Computed values

A random distribution of Si on the Ti sublattice of titanium (P63/mmc) (3.1 per 100 lattice sites) was studied in PBEsol, where its density of states at the Fermi level equals 0.97 states/(eV atom).

Randomly distributed Si vacancies in dinickel silicide (Pnma) (6.2 per 100 lattice sites, or 19% of the Si sites) was studied in r2SCAN on PBEsol geometries, where its density of states at the Fermi level equals 0.49 states/(eV atom).

A self-supporting film (orientation (100), thickness 1.07 nm) of copper (Fm-3m) (6 atomic layers) was studied in r2SCAN, where its density of states at the Fermi level equals 0.298 states/(eV atom).

A random distribution of Mo on the Si sublattice of pentamolybdenum trisilicide (I4/mcm) (6.2 per 100 lattice sites, or 17% of the Si sites) was studied in LDA on PBEsol geometries, where its density of states at the Fermi level equals 0.66 states/(eV atom).

A free-standing 0.67 nm thick (110) film of Rh (Fm-3m) (5 atomic layers, with 9.8 O atoms/nm² adsorbed in an ordered layer on the top face) was studied in RPBE on rescaled r2SCAN geometries (remark: functionals differ widely on its moments), where its density of states at the Fermi level (per atom of the conductor) equals 2.00 states/(eV atom).

Within PBEsol on rescaled r2SCAN geometries, an unsupported Ø 0.49 nm nanowire with [111] axial orientation, made of niobium (Im-3m) (3 atoms per repeat) (remark: functionals differ widely on its moments) is found to have a density of states at the Fermi level of 2.00 states/(eV atom).

Within RPBE on rescaled r2SCAN geometries, a free-standing 1.21 nm thick (110) film of NiAl (Pm-3m) (6 atomic layers) is found to have a density of states at the Fermi level of 0.471 states/(eV atom).

amorphous solid TiC (melt-quenched) was studied in PBEsol (remark: some light atoms bonded to each other; not fully relaxed; a learned potential made the glass), where its density of states at the Fermi level equals 0.44 states/(eV atom) and its energy above the Fm-3m crystal equals 0.481 eV/atom.

Within RPBE on rescaled r2SCAN geometries, a self-supporting film (orientation (110), thickness 1.13 nm) of molybdenum disilicide (I4/mmm) (5 atomic layers, with 5.6 F atoms/nm² adsorbed in an ordered layer on the top face) is found to have a density of states at the Fermi level (per atom of the conductor) of 0.316 states/(eV atom).

Within r2SCAN on PBEsol geometries, antisite disorder in Mo3Al (Pm-3n) (long-range order parameter 0.89, where 1 is ordered and 0 random) is found to have a density of states at the Fermi level of 0.46 states/(eV atom) and an energy above the perfect crystal of 0.054 eV/atom.

A random distribution of P on the Mo sublattice of molybdenum (Im-3m) (3.0 per 100 lattice sites) was studied in r2SCAN on PBEsol geometries, where its density of states at the Fermi level equals 0.54 states/(eV atom).

Within LDA on PBEsol geometries, randomly distributed Ir vacancies in iridium monosilicide (Pnma) (12.0 per 100 lattice sites, or 24% of the Ir sites) (remark: a cell changed shape, which a film might not allow) is found to have a density of states at the Fermi level of 0.27 states/(eV atom).

An unsupported Ø 0.62 nm nanowire with [001] axial orientation, made of rhodium silicide (Pnma) (14 atoms per repeat, as Rh7Si7) was studied in PBEsol + non-self-consistent spin-orbit coupling on rescaled r2SCAN geometries, where its density of states at the Fermi level equals 0.206 states/(eV atom).

Within r2SCAN on PBEsol geometries, randomly distributed Ni vacancies in Al3Ni2 (P-3m1) (3.0 per 100 lattice sites, or 8% of the Ni sites) is found to have a density of states at the Fermi level of 0.28 states/(eV atom).

Randomly placed interstitial O atoms in W (Im-3m) (12.0 per 100 lattice sites) was studied in PBEsol (remark: not fully relaxed), where its density of states at the Fermi level equals 0.50 states/(eV atom).

A self-supporting film (orientation (010), thickness 0.9 nm) of platinum silicide (Pnma) (5 atomic layers) was studied in RPBE on rescaled r2SCAN geometries, where its density of states at the Fermi level equals 0.314 states/(eV atom).